r2SCAN with HSE06 band edges run on cristobalite-type BAsO4 (I-4), Be on B's site (remark: further charges may be stable) finished: unpaired electrons (charge 0) = 1, unpaired electrons (charge -1) = 0.00
r2SCAN with HSE06 band edges run on LiCa7Ge3H3 (Pnma), N on Ge's site, site 4c at 0.39 0.25 0.42 finished: unpaired electrons (charge +1) = 0.00, unpaired electrons (charge 0) = 1